Computed values

GaAlBAs<sub>3</sub> [#156], (0001)-plane biaxial strain: -1.5% by HSE06 => theoretical band gap 1.17 eV
Ti<sub>2</sub>NiPd<sub>2</sub> [#8] by AM05 => theoretical band gap 0.00 eV
YCo<sub>2</sub>Ge<sub>2</sub> [#139], (001) biaxial strain, ε<sub>∥</sub> = +3%, ε<sub>⊥</sub> = 0 by r²SCAN => theoretical band gap 0.00 eV
SrLaKSSe<sub>2</sub> [#63] by HSE06 => theoretical band gap 2.96 eV